Calculated properties

SevenNet-0 (machine-learned potential) gives In₄Al₃NP₆ (R3m) an E_form of -0.24 eV atom⁻¹.
PBEsol gives Sc3ZnO (P63/m) a lowest zone-centre optic mode frequency (negative when imaginary) of 36.09 1/cm.
r²SCAN predicts that HfSSe (P3m1) (under biaxial strain of -1.6% in the (0001) plane) has a computed direct band gap of 1.269 eV.
PBEsol gives CaScRh₂ (P4/mmm) a lowest zone-centre optic mode frequency (negative when imaginary) of 114.1 1/cm, a phonon-limited in-plane resistivity ρab at 300 K of 3.544 μΩ-cm, a ρph(300 K) along c of 3.990 μΩ-cm, an electron-phonon coupling strength λ of 0.104 and an electronic MFP λe (T = 300 K) of 34.79 nm.